First-principles data

baddeleyite-type HfO₂, barium-sulfur pair (Ba_{Hf}–S_{O}), charge +4, at a 3-fold site of O, C1 symmetry, local vibrational mode: the 3rd highest of 3, mainly a stretch of O-S | r²SCAN (remark: its lab check passed, but had no case like this; may lie within the host's longitudinal optical band) | isotopic shift of the harmonic frequency on replacing the defect's ³²S with ³⁴S -7.5 cm-1